When interstitial Fe in rhombohedral Bi2Te3 [R-3m] is calculated with HSE06, the distance from the Fe atom to its nearest neighbour, Te (charge +2) is 2.85 Å and the distance from the Fe atom to its nearest neighbour, Te (charge +1) is 2.84 Å.